DFT results

formula; symmetry; theory; result
Cr7V; Pm-3; SevenNet-0 (machine-learned potential); "shear modulus (VRH average) 59.96 GPa; E_Hill 165.9 GPa; largest normal-mode wavenumber at the simulation cell's Brillouin-zone center 298.3 1/cm; ΔH_mix from the Pm-3n end members Cr and V -55.46 meV atom⁻¹; isotropic Poisson ratio (VRH) 0.384; aggregate compressional wave velocity VP 6.654 km s⁻¹"
Ba2OSnSr; P4/mmm; LDA; "shear modulus (VRH average) 31.18 GPa; E_Hill 76.87 GPa; largest normal-mode wavenumber at the simulation cell's Brillouin-zone center 215.8 1/cm; isotropic Poisson ratio (VRH) 0.233; aggregate compressional wave velocity VP 3.945 km s⁻¹; transverse sound velocity vt of the polycrystalline aggregate 2.328 km s⁻¹"